monoclinic AsCl3F6Se in P21/c, monoclinic was studied in r2SCAN+rVV10, where its formation energy equals -1.7 eV per atom.
ScMo5 in Cmmm was studied in r²SCAN, where its formation energy equals 0.0 eV per atom.